| formula | space group | case | theory | result |
|---|---|---|---|---|
| Pr3Si2O7Cl3 | P2_1 | - | r²SCAN | elastic constant C11 152 GPa; elastic constant C12 62.7 GPa; elastic constant C13 63.2 GPa; elastic constant C22 148 GPa; elastic constant C23 55.4 GPa; elastic constant C33 158 GPa |
| Eu2F5 | C2/c | - | r²SCAN | plasma frequency 0.19 eV; RMS Fermi velocity 0.10 ×10⁵ m/s; product of electrical resistivity ρ and carrier mean free path λ 136 ×10⁻¹⁶ Ω m²; minimum plasma frequency 0.14 eV; largest principal plasma frequency 0.22 eV; resistivity × MFP along the best axis 109 ×10⁻¹⁶ Ω m² |
| CsPbMnCl6 | P1 | - | r2SCAN+U+rVV10 | shortest Mn–Cl distance 2.25 Å; shortest Pb–Cl distance 2.74 Å; shortest Cs–Cl distance 3.40 Å |
| Cs2CaCe2S6 | C2/m | - | r2SCAN+rVV10 shifted to the HSE06 gap | RI (λ = 589 nm, ⊥ ab plane) 2.19; refractive index along the b axis at 589 nm 2.49; real part of the refractive index for E ∥ a at 589 nm 2.50 |
| MgPdAu6 | Fmmm | - | r²SCAN | electron occupation of the 4d subshell per palladium atom 9.5; centre of gravity of the occupied Pd 4d states with respect to the Fermi energy -2.41 eV; electron occupation of the 5d subshell per gold atom 9.8; centre of gravity of the occupied Au 5d states with respect to the Fermi energy -4.47 eV |
| Y2PtZn | Fm-3m | - | r²SCAN | ⟨V_Bader⟩(Y) 15.7 Å³; ⟨V_Bader⟩(Pt) 32.5 Å³; ⟨V_Bader⟩(Zn) 22.9 Å³ |
| CdPd3O4 | Pm-3n | - | r²SCAN | modulus of rigidity 47.0 GPa; E-modulus 130 GPa; Poisson's ratio ν 0.39; mass density 8.62 g/cm³; modulus of hydrostatic compression 193 GPa; universal anisotropy factor AU 0.54 |
| ZrFeCoGe2 | I-4m2 | - | r²SCAN | ⟨V_Bader⟩(Zr) 14.8 Å³; ⟨V_Bader⟩(Fe) 12.2 Å³; ⟨V_Bader⟩(Co) 12.9 Å³; ⟨V_Bader⟩(Ge) 17.8 Å³ |
| Rb(H2S)(SH) | P-1 | - | r2SCAN+rVV10 | energy offset between the first and second valence bands 0.03 eV |
| Ca4YAu5 | P4/mmm | - | r²SCAN | V/N 23.4 Å³ per atom |
| Ca2AuZn2As3 | P63/mmc | - | r²SCAN | ε2^inter(0.5 eV) 9.1; ε2^inter(0.75 eV) 5.0; ε2^inter(1 eV) 3.2; ε2^inter(1.25 eV) 2.8; ε2^inter(1.5 eV) 2.6; ε2^inter(2 eV) 3.1 |
| IrAsS4 | C2/m | - | r2SCAN+rVV10 | barycentre of the filled part of the S 3p band referenced to the valence band edge Ev -3.43 eV |
| TlAcSe2 | R-3m | - | r2SCAN+rVV10 | V/N 33.8 Å³ per atom |
| MgAu6Ga | P4/mmm | - | r²SCAN | modulus of rigidity 11.1 GPa; E-modulus 32.4 GPa; Poisson's ratio ν 0.46; mass density 15.3 g/cm³; modulus of hydrostatic compression 127 GPa; universal anisotropy factor AU 1.9 |
| YPdAu2 | Pmmn | - | r²SCAN | plasma frequency 4.93 eV; RMS Fermi velocity 7.19 ×10⁵ m/s; product of electrical resistivity ρ and carrier mean free path λ 15.7 ×10⁻¹⁶ Ω m²; minimum plasma frequency 3.97 eV; largest principal plasma frequency 5.45 eV; resistivity × MFP along the best axis 12.8 ×10⁻¹⁶ Ω m² |
| C19H15NO2 | P-1 | - | r2SCAN with spin–orbit coupling | VB spin splitting 0.00 meV; α (VB spin splitting) 0.00 eV Å; SOC-induced conduction-band spin splitting 0.00 meV; spin-splitting parameter α of the conduction band 0.00 eV Å |
| CsBiN | C2/m | - | r2SCAN+rVV10 | ⟨V_Bader⟩(Cs) 38.9 Å³; ⟨V_Bader⟩(Bi) 47.4 Å³; ⟨V_Bader⟩(N) 17.3 Å³ |
| Sr2Ir4ZnGe3 | P-4m2 | - | r²SCAN | Zn NQCC (absolute value) 2.61 MHz; highest ν_NQR(Zn) 0.782 MHz |
| Li2HfSe2S | Immm | - | HSE06 | calculated band gap Eg 1.60 eV |
| VWRuPt | Pmmm | 99Ru Mössbauer spectrum | r²SCAN | Ru IS vs. Ru metal -0.04 mm/s; Ru quadrupole coupling constant 0.09 mm/s; EFG tensor eigenvalue Vzz for Ru 1.16 ×10²¹ V/m²; asymmetry parameter η of the Ru EFG tensor 0.81 |
| La2YMnS5 | Cmc2_1 | - | r²SCAN | Bader partial charge averaged over La sites 1.83 e; Bader partial charge averaged over Y sites 1.93 e; Bader partial charge averaged over Mn sites 1.13 e; Bader partial charge averaged over S sites -1.35 e |
| C14H16F5N3O | P-1 | - | r2SCAN+rVV10 | energy above the convex hull 389 meV/atom; cohesive energy of the solid 4.61 eV atom⁻¹; mass density 1.54 g/cm³ |
| Sr2GaSi | P21/m | - | r²SCAN | ε2^inter(0.5 eV) 3.2; ε2^inter(0.75 eV) 7.0; ε2^inter(1 eV) 7.7; ε2^inter(1.25 eV) 10; ε2^inter(1.5 eV) 12; ε2^inter(2 eV) 16 |
| ScZr3Zn8 | P3m1 | - | r²SCAN | modulus of rigidity 66.3 GPa; E-modulus 165 GPa; Poisson's ratio ν 0.24; mass density 7.02 g/cm³; modulus of hydrostatic compression 106 GPa; universal anisotropy factor AU 0.00 |
| Cu2MgAlS4 | I-42m | - | r²SCAN | N(EF) 0.47 per eV per atom |
| C5H5N5O2 | P-1 | - | r2SCAN+rVV10 | electron DOS effective mass 7.7 m_0; effective conduction band density of states (300 K) 5.4e+20 cm^-3; energy difference between the first and second conduction bands 0.10 eV; hole effective mass mh* 11 m_0; hole DOS effective mass 7.9 m_0; valence-band effective DOS at 300 K 5.5e+20 cm^-3 |
| K3VO(CO3)(O2)2 | Cm | - | r²SCAN | E_f -1.81 eV atom⁻¹ |
| La2Co3Si5 | Ibam | - | r²SCAN | magnetization M 0.00 μ_B/atom |
| Tl2Ti2O7 | C2/m | - | r²SCAN | shortest Ti–O distance 1.81 Å; shortest Tl–O distance 2.20 Å |
| EuV2PoO8 | I-4m2 | - | r²SCAN | ⟨V_Bader⟩(Eu) 15.4 Å³; ⟨V_Bader⟩(V) 7.7 Å³; ⟨V_Bader⟩(Po) 14.7 Å³; ⟨V_Bader⟩(O) 15.2 Å³ |
| C13H12N4O | P21 | - | r2SCAN+rVV10 | modulus of hydrostatic compression 11.2 GPa |
| LaPtGaSi | Cmcm | - | r²SCAN | V/N 20.5 Å³ per atom |